Simulation summary

Na₂NiPtO₄ (sodium nickel platinum oxide) in P2/m | r²SCAN+U | maximum local spin magnetic moment μ_spin within a sphere: 1.69 μB
Sc₂CoP (scandium cobalt phosphide) in Amm2 | r²SCAN | maximum local spin magnetic moment μ_spin within a sphere: 1.21 μB